Calculated properties

We ran DFT-r2SCAN on a neutral In vacancy (site 3 of 3) in In3GaS4Te2 (Cm) (30-atom cell) (remark: doubtful: a missing or small moment may come from starting with too little spin, or none) and found that its electronic DOS in a window of about ±0.4 eV centered on the Fermi energy is 0.159 states/eV per atom.
When a neutral Ti-on-Ni antisite in Ti2WNi (Fm-3m) (32-atom cell, from the pure elements) is calculated with PET-OMat-S (machine-learned potential), the formation energy is 0.7 eV.
When a sheet of ZrPtSSe3 (Pm) (2 layers) is calculated with MS1 (remark: doubtful), the EA is 4.6 eV.
When a neutral Pt vacancy (V_{Pt}) (site 1 of 3) in Al1 Ge3 La2 Pt4 (P-4m2) (30-atom supercell) is calculated with DFT-PBEsol, the electronic DOS in a window of about ±0.4 eV centered on the Fermi energy is 0.548 states/eV per atom.